Computed values

* cyclo[C(CHCH2)CHCHCHCHCH]* on Ru(10-15): RPBE//rev-vdW-DF2 (remark: the same calculation in rev-vdW-DF2 missed its lab check on binding energies) free energy of adsorption with harmonic vibrational contributions at 200 °C and 10 Pa -0.42 eV, free energy of adsorption with harmonic vibrational contributions at 300 °C and 10 Pa -0.11 eV, free energy of adsorption with harmonic vibrational contributions at 400 °C and 10 Pa 0.19 eV
* two-step (AB) thermal ALD of Ir on single-crystal Ir(211), A = IrF6, B = HCOOH, doses: 10 Pa for 2 s then 100 Pa for 10 s, with 5 s purges: a mean-field microkinetic model on rev-vdW-DF2 (worse than guessing on published processes) (remark: this model missed its lab check; every site acts as a step edge in the model; the precursor may go on decomposing, so the real window may end far lower; by-products leave only because the model's crowding weakens their binding) ALD window start temperature (temperature scan 50 to 400 °C) 125 °C, upper bound of the ALD temperature window, 50–400 °C scan 150 °C
* bare (110) face of tungsten, reaction MoCl5 → MoCl4* + Cl* at a full inhibitor layer of bis(dimethylamino)dimethylsilane (bound by SiMe2(NMe2)2 → SiC4H12N* + C2H6N*; 1.3 per nm²), surface cell area 1.48 nm²: r²SCAN+rVV10 (remark: an unconfirmed saddle; the inhibitors move aside, over an unknown barrier) d(Mo–Cl) of the reacting pair at the TS 3.07 Å, d(Mo–W) of the reacting pair at the TS 2.91 Å, d(Cl–W) of the reacting pair at the TS 3.29 Å
* wurtzite GaN alloyed with Mg and Si at 12.5% and 12.5% of the cation sites, respectively, 0 GPa, Ga36Mg6Si6N48 quasirandom supercell, single configuration: HSE06 (remark: the same calculation in r2SCAN+rVV10 missed its lab check) in-plane optical dielectric constant (perpendicular to c) 4.87, εzz^∞ (z ∥ c) 5.02
* inward diffusion of O at the ferromagnetic Co(0001) surface, 2.1 O nm⁻², initial state: lowest-energy site ≤ 2.15 Å deep, final state: lowest-energy site 2.15–4.3 Å deep: BEEF-vdW on rescaled rev-vdW-DF2 geometries overall barrier height excluding zero-point energy 1.67 eV
* otherwise H-covered Si(110), band of the antisymmetric Si-H stretch of SiH3 bonded to Ge (one mode per cell) at the reacting site before the step SiH3* → SiH* + H2(g) (at two bonded surface atoms (Ge-SiH3 and Ge-H)), 1.3 nm² cell: rev-vdW-DF2 ν̃_harm 2137 cm-1
* BaCu6As2 (No. 123), relaxed using the r2SCAN functional: PBEsol + Boltzmann transport with a constant mean free path (remark: the same calculation in r2SCAN missed its lab check) apparent carrier conc. n_Hall at 295 K (from magnitude of avg. RH) 2.25 ×10²² cm⁻³, Hall mobility at 295 K divided by the mean free path in nm 1.75 cm²/(V s)
* the gas-phase dissociative electron attachment e⁻ + PH3 → PH2⁻ + H: PBE0-D3(BJ)//ωB97X-D3(BJ) (remark: not checked against measurements) thermochemical threshold at 0 K 2.22 eV